First-principles data

PdPtCo₂ (No. 123), FM | LDA | net spin moment: 1.1 μB per atom